At the DFT-PBEsol level, an interstitial Ni atom in beta-SiC (net charge: +1, unpaired electrons: 1) (remark: sensitive to a small gap between the defect's levels) shows a stretching constant k(Ni–C) for the nearest C among atoms neighboring Ni or its starting site of 9.6 eV/Å², a k_stretch(Ni–C) for the 2nd–3rd nearest C neighbouring Ni or its starting site of 9.7 eV/Å², a k_stretch(Ni–C) for the 4th closest C to Ni among those adjacent to it or to its initial site of 6.8 eV/Å², a spring constant for stretching between nickel and each of the 2 closest silicon atoms adjacent to it or to its initial position of 6.9 eV/Å², a Ni–Si stretching force constant for the 3rd nearest Si among the neighbors of Ni and of its initial site of 5.6 eV/Å² and a radial force constant for the 4th to 6th shortest Ni–Si contacts (counting Si atoms neighbouring Ni or its unrelaxed site) of 4.3 eV/Å².